crystal, space group, theory, polycrystalline shear modulus in the Voigt-Reuss-Hill approximation [GPa], aggregate Young's modulus Y (VRH) [GPa], elastic modulus C11 [GPa], elastic modulus C12 [GPa], elastic modulus C13 [GPa], elastic modulus C33 [GPa]
MnFeCo, P3m1, MEAM (force field), 55.68, 151.1, 264.7, 132.8, 122.2, 293.4